First-principles data

formula, symmetry, method, result
Na2Cu2ThS4, C2/m, r2SCAN, field gradient Vzz (Na) 0.71 ×10²¹ V/m²; field gradient's asymmetry (Na) 0.11; quadrupole coupling size (Na) 1.79 MHz; highest NQR line (Na) 0.896 MHz; field gradient Vzz (Cu) 1.21 ×10²¹ V/m²; field gradient's asymmetry (Cu) 0.32
Zr2NiAl3, R-3m, r2SCAN, field gradient Vzz (Zr) -2.09 ×10²¹ V/m²; field gradient's asymmetry (Zr) 0.00; quadrupole coupling size (Zr) 8.90 MHz; highest NQR line (Zr) 2.67 MHz; field gradient Vzz (Ni) 1.85 ×10²¹ V/m²; field gradient's asymmetry (Ni) 0.00
orthorhombic Au1 Fr1 Po1, "Pmma, orthorhombic", r2SCAN+rVV10, field gradient Vzz (Fr) 14.7 ×10²¹ V/m²; field gradient's asymmetry (Fr) 0.88; field gradient Vzz (Po) -79.5 ×10²¹ V/m²; field gradient's asymmetry (Po) 0.68
hexagonal Ag-Zn-Al compound AgZn3Al3, "P63/m, hexagonal", r2SCAN, field gradient Vzz (Al) -0.61 ×10²¹ V/m²; field gradient's asymmetry (Al) 0.81; quadrupole coupling size (Al) 2.16 MHz; highest NQR line (Al) 0.590 MHz
monoclinic As1 Na1 O4 Rb2, "P21/m, monoclinic", r2SCAN, field gradient Vzz (Na) 0.61 ×10²¹ V/m²; field gradient's asymmetry (Na) 0.27; quadrupole coupling size (Na) 1.53 MHz; highest NQR line (Na) 0.774 MHz; field gradient Vzz (As) -1.33 ×10²¹ V/m²; field gradient's asymmetry (As) 0.61
CuFeIrS4, Imma, r2SCAN, field gradient Vzz (Cu) -1.05 ×10²¹ V/m²; field gradient's asymmetry (Cu) 0.38; quadrupole coupling size (Cu) 5.60 MHz; highest NQR line (Cu) 2.87 MHz; field gradient Vzz (Fe) -10.5 ×10²¹ V/m²; field gradient's asymmetry (Fe) 0.82
monoclinic La-Ru-Rh compound La4RuRh, "P21/c, monoclinic", r2SCAN, field gradient Vzz (Ru) 2.51 ×10²¹ V/m²; field gradient's asymmetry (Ru) 0.41; quadrupole coupling size (Ru) 28.0 MHz; highest NQR line (Ru) 8.14 MHz; field gradient Vzz (Rh) -4.31 ×10²¹ V/m²; field gradient's asymmetry (Rh) 0.61
trigonal Al1 O8 S2 Tl1, "P-3m1, trigonal", r2SCAN, field gradient Vzz (Tl) 4.23 ×10²¹ V/m²; field gradient's asymmetry (Tl) 0.00; field gradient Vzz (Al) 0.36 ×10²¹ V/m²; field gradient's asymmetry (Al) 0.00; quadrupole coupling size (Al) 1.28 MHz; highest NQR line (Al) 0.383 MHz
Cd2SbBr, I-42d, r2SCAN+rVV10, field gradient Vzz (Cd) -20.6 ×10²¹ V/m²; field gradient's asymmetry (Cd) 0.25; field gradient Vzz (Sb) -0.17 ×10²¹ V/m²; field gradient's asymmetry (Sb) 0.00; quadrupole coupling size (Sb) 2.24 MHz; highest NQR line (Sb) 0.671 MHz
orthorhombic Sr-Pt-Cu-In compound SrPtCuIn5, "Imm2, orthorhombic", r2SCAN, field gradient Vzz (Sr) 4.95 ×10²¹ V/m²; field gradient's asymmetry (Sr) 0.06; quadrupole coupling size (Sr) 36.5 MHz; highest NQR line (Sr) 6.08 MHz; field gradient Vzz (Cu) 1.14 ×10²¹ V/m²; field gradient's asymmetry (Cu) 0.51
trigonal rubidium potassium lead fluoride RbKPbF6, "P-31c, trigonal", r2SCAN, field gradient Vzz (Rb) 2.68 ×10²¹ V/m²; field gradient's asymmetry (Rb) 0.00; quadrupole coupling size (Rb) 8.64 MHz; highest NQR line (Rb) 4.32 MHz; field gradient Vzz (K) 1.78 ×10²¹ V/m²; field gradient's asymmetry (K) 0.00
orthorhombic Sc-Mg-Au compound Sc3Mg4Au4, "Immm, orthorhombic", r2SCAN, field gradient Vzz (Mg) -1.27 ×10²¹ V/m²; field gradient's asymmetry (Mg) 0.57; quadrupole coupling size (Mg) 6.13 MHz; highest NQR line (Mg) 1.74 MHz
tetragonal niobium cobalt nickel boride NbCoNiB2, "I-4m2, tetragonal", r2SCAN, field gradient Vzz (Nb) -4.15 ×10²¹ V/m²; field gradient's asymmetry (Nb) 0.00; quadrupole coupling size (Nb) 32.1 MHz; highest NQR line (Nb) 5.35 MHz; field gradient Vzz (Co) -0.02 ×10²¹ V/m²; field gradient Vzz (Ni) 1.80 ×10²¹ V/m²
monoclinic lanthanum manganese carbide La2Mn2C3, "C2/m, monoclinic", r2SCAN, field gradient Vzz (La) -14.6 ×10²¹ V/m²; field gradient's asymmetry (La) 0.45; quadrupole coupling size (La) 72.5 MHz; highest NQR line (La) 15.2 MHz; field gradient Vzz (Mn) -2.02 ×10²¹ V/m²; field gradient's asymmetry (Mn) 0.71
orthorhombic La-Ni-Pt-Al compound LaNiPtAl5, "Imm2, orthorhombic", r2SCAN, field gradient Vzz (La) 15.0 ×10²¹ V/m²; field gradient's asymmetry (La) 0.06; quadrupole coupling size (La) 74.8 MHz; highest NQR line (La) 16.0 MHz; field gradient Vzz (Ni) 1.37 ×10²¹ V/m²; field gradient's asymmetry (Ni) 0.74
YScMg2Pd4, R-3m, r2SCAN, field gradient Vzz (Y) -1.20 ×10²¹ V/m²; field gradient's asymmetry (Y) 0.00; field gradient Vzz (Sc) -0.63 ×10²¹ V/m²; field gradient's asymmetry (Sc) 0.00; quadrupole coupling size (Sc) 3.37 MHz; highest NQR line (Sc) 0.722 MHz
orthorhombic ordered LaGe1.5Si0.5, "Fmmm, orthorhombic", r2SCAN, field gradient Vzz (Si) -2.54 ×10²¹ V/m²; field gradient's asymmetry (Si) 0.99
Sn2SCl2, P21/m, r2SCAN+rVV10, field gradient Vzz (S) -2.78 ×10²¹ V/m²; field gradient's asymmetry (S) 0.98; quadrupole coupling size (S) 4.67 MHz; highest NQR line (S) 2.68 MHz
hexagonal Zr-Ta-Sn compound ZrTa6Sn6, "P6/mmm, hexagonal", r2SCAN, field gradient Vzz (Zr) -3.76 ×10²¹ V/m²; field gradient's asymmetry (Zr) 0.00; quadrupole coupling size (Zr) 16.0 MHz; highest NQR line (Zr) 4.80 MHz; field gradient Vzz (Ta) -35.2 ×10²¹ V/m²; field gradient's asymmetry (Ta) 0.81
orthorhombic F3 O1 Sb1, "Immm, orthorhombic", r2SCAN+rVV10, field gradient Vzz (Sb) 33.5 ×10²¹ V/m²; field gradient's asymmetry (Sb) 0.15; quadrupole coupling size (Sb) 440 MHz; highest NQR line (Sb) 131 MHz; field gradient Vzz (O) 18.3 ×10²¹ V/m²; field gradient's asymmetry (O) 0.20
orthorhombic Ag1 N1 Te2, "Cmmm, orthorhombic", r2SCAN+rVV10, field gradient Vzz (Ag) 12.1 ×10²¹ V/m²; field gradient's asymmetry (Ag) 0.10; field gradient Vzz (N) -11.4 ×10²¹ V/m²; field gradient's asymmetry (N) 0.01; quadrupole coupling size (N) 5.65 MHz; highest NQR line (N) 4.25 MHz
tetragonal ordered La3Sn0.5Ge0.5, "P4/mmm, tetragonal", r2SCAN, field gradient Vzz (Sn) 0.97 ×10²¹ V/m²; field gradient's asymmetry (Sn) 0.00; field gradient Vzz (Ge) -0.82 ×10²¹ V/m²; field gradient's asymmetry (Ge) 0.00; quadrupole coupling size (Ge) 3.87 MHz; highest NQR line (Ge) 0.646 MHz
rhombohedral Ni-Ir-Pt compound Ni2IrPt, "R-3m, rhombohedral", r2SCAN, field gradient Vzz (Ni) -1.54 ×10²¹ V/m²; field gradient's asymmetry (Ni) 0.00; quadrupole coupling size (Ni) 6.02 MHz; highest NQR line (Ni) 3.01 MHz
Ca2MgBi2, Cmc21, r2SCAN+rVV10, field gradient Vzz (Mg) 0.91 ×10²¹ V/m²; field gradient's asymmetry (Mg) 0.66; quadrupole coupling size (Mg) 4.37 MHz; highest NQR line (Mg) 1.22 MHz